Formula	System	Theory	Remark	Thermochemical threshold energy at 0 K [eV]
gas-phase dissociative electron attachment e⁻ + Si(OMe)3(OtBu) → Si(OMe)2(OtBu)⁻ + OCH3	-	PBE0-D3(BJ)//ωB97X-D3(BJ)	not checked against measurements	3.76
RuCl + Cl⁻ channel of DEA to gaseous RuCl$_2$	-	PBE0-D3(BJ)//ωB97X-D3(BJ)	not checked against measurements	0.48
gas-phase dissociative ionization e⁻ + GeHMe → GeH + CH3⁺ + 2 e⁻	-	CCSD(T)//ωB97X-D3(BJ)	not checked against measurements	12.49
gas-phase ion-pair formation e⁻ + APTES → CH3CH2OSi(OCH2CH3)CH2CH2CH2NH2⁺ (rearranged) + OEt⁻ + e⁻	parent molecule: (3-aminopropyl)triethoxysilane	ωB97M-V//ωB97X-D3(BJ)	not checked against measurements	7.22
gas-phase ion-pair dissociation e⁻ + POI$_2$ → PI$_2$⁺ + O⁻ + e⁻	-	ωB97M-V//ωB97X-D3(BJ)	not checked against measurements	11.50
the gas-phase dissociative electron attachment e⁻ + IBr → I⁻ + Br	-	PBE0-D3(BJ)//ωB97X-D3(BJ)	not checked against measurements	-1.17
the gas-phase dissociative electron attachment e⁻ + SH → S + H⁻	-	r2SCAN-D4//ωB97X-D3(BJ)	not checked against measurements	3.00
gas-phase dissociative ionization e⁻ + CH2NHMe → CH3NHCH + H⁺ + 2 e⁻	parent molecule: methylaminomethyl radical	B2GP-PLYP-D3(BJ)//ωB97X-D3(BJ)	not checked against measurements	16.59
dissociative electron attachment to gas-phase SiCl$_3$(NSi$_2$H$_6$) yielding SiCl$_2$(NSi$_2$H$_6$)⁻ + Cl	-	r2SCAN-D4//ωB97X-D3(BJ)	not checked against measurements	2.19
gas-phase dissociative ionization e⁻ + Ni(CO)3(SMe2) → Ni(CO)3 + Me2S⁺ + 2 e⁻	-	ωB97M-V//ωB97X-D3(BJ)	not checked against measurements	9.30
the gas-phase dissociative ionization e⁻ + AlCl2(OMe) → AlCl(OMe) + Cl⁺ + 2 e⁻	-	B2GP-PLYP-D3(BJ)//ωB97X-D3(BJ)	not checked against measurements	17.85
O$_2$ + H⁻ channel of DEA to gaseous HO$_2$	parent molecule: hydroperoxyl radical	ωB97M-V//ωB97X-D3(BJ)	not checked against measurements	1.29
the gas-phase dissociative electron attachment e⁻ + n-C3F7OCH3 → n-C3F7 + OCH3⁻	parent molecule: heptafluoropropyl methyl ether	ωB97M-V//ωB97X-D3(BJ)	not checked against measurements	2.79
gas-phase ion-pair dissociation e⁻ + WF$_4$(NH$_2$) → WF$_3$(NH$_2$)⁺ + F⁻ + e⁻	-	r2SCAN-D4//ωB97X-D3(BJ)	not checked against measurements	9.78
gas-phase dissociative electron attachment e⁻ + ZrCl2(NEtMe) → ZrCl(NEtMe)⁻ + Cl	-	B2GP-PLYP-D3(BJ)//ωB97X-D3(BJ)	not checked against measurements	4.66
the gas-phase dissociative ionization e⁻ + nPrCOOH → CH3CH2CH2CO2⁺ (as loosely held pieces) + H + 2 e⁻	parent molecule: butyric acid	PBE0-D3(BJ)//ωB97X-D3(BJ)	-	10.88
gas-phase ion-pair dissociation e⁻ + BHBr$_2$ → BHBr⁺ + Br⁻ + e⁻	-	B2GP-PLYP-D3(BJ)//ωB97X-D3(BJ)	not checked against measurements	8.53
SiH$_3$⁻ formation from GeH$_2$(SiH$_3$) by gas-phase DEA with loss of neutral GeH$_2$	-	ωB97M-V//ωB97X-D3(BJ)	not checked against measurements	0.57
gas-phase dissociative ionization e⁻ + ZrCl2(NMe2) → ZrCl(NMe2)⁺ + Cl + 2 e⁻	-	PBE0-D3(BJ)//ωB97X-D3(BJ)	not checked against measurements	11.56
electron-impact ion-pair formation from gas-phase HfCl$_4$(C$_2$H$_4$) producing HfCl$_4$⁻ and C$_2$H$_4$⁺	-	B2GP-PLYP-D3(BJ)//ωB97X-D3(BJ)	not checked against measurements	9.44
gas-phase dissociative ionization e⁻ + MnCpF → MnCp⁺ + F + 2 e⁻	-	B2GP-PLYP-D3(BJ)//ωB97X-D3(BJ)	not checked against measurements	12.18
gas-phase dissociative ionization e⁻ + SiH3(iBu) → SiH2(iBu) + H⁺ + 2 e⁻	-	PBE0-D3(BJ)//ωB97X-D3(BJ)	not checked against measurements	17.34
dissociative electron ionisation of an isolated CF$_3$CF$_2$CH$_3$ molecule giving neutral CH$_3$CFCF$_3$, F⁺ and 2 outgoing electrons	parent molecule: 1,1,1,2,2-pentafluoropropane	B2GP-PLYP-D3(BJ)//ωB97X-D3(BJ)	this method's mean absolute error is over its lab check's limit	22.34
gas-phase dissociative ionization e⁻ + WF5(NEtMe) → WF5 + NEtMe⁺ (rearranged) + 2 e⁻	-	B2GP-PLYP-D3(BJ)//ωB97X-D3(BJ)	not checked against measurements	8.52